Computed values

free-standing (011) slab of polar orthorhombic (Pca21) HfO2 with 8 cation layers, bulk P along [001], H2O surface density of 3 per 37 Å² on each of the two faces by LDA on r2SCAN+rVV10 geometries (remark: not checked against measurements; includes the effect of the field from its faces' net charge) => surface excess energy per unit area relative to the parent crystal and gaseous H2O at 0 K, averaged over both sides -0.342 J m-2, energy measured from the monoclinic (P21/c) bulk and a reservoir of free H2O at 0 K -50.5 meV per cation
free-standing (001) slab of polar orthorhombic (Pca21) ZrO2 with 4 cation layers, polar c axis, in-plane lattice parameters relaxed, as-cut surface areas, clean surfaces, faces labeled by the as-cut polarization by PBEsol on r2SCAN+rVV10 geometries (remark: not checked against measurements; the film left that phase as it relaxed, and what it became depends on the search) => surface excess energy per unit area relative to the parent crystal, averaged over both sides 0.829 J m-2, energy with respect to the bulk monoclinic (P21/c) phase 397.6 meV per cation, vacuum-level shift on going from the negatively to the positively polarised face 0.00 eV
free-standing (100) slab of polar orthorhombic (Pca21) Hf0.5Zr0.5O2 with 2 cation layers, in-plane cell relaxed, areas from the as-cut cell, no adsorbates, polar axis along [001], Hf and Zr on alternating planes, faces identified by the as-cut polarization by LDA on r2SCAN+rVV10 geometries (remark: not checked against measurements; the film left that phase as it relaxed, and what it became depends on the search) => surface excess energy per unit area relative to the parent crystal, averaged over both sides 1.023 J m-2, energy with respect to the bulk monoclinic (P21/c) phase 857.4 meV per cation, vacuum-level shift on going from the negatively to the positively polarised face 0.00 eV